Calculated properties

Calculations on ZrV2B6 in R-3m with PET-OMAD-S (machine-learned potential) yield a vt (polycrystal) of 6.185 km/s and a Debye temperature ΘD from the average sound velocity of 989.6 K.
With MACE-MPA-0 (machine-learned potential), we obtain for Mo2 Nb1 W1 in #10 an E_form of -0.07 eV atom⁻¹.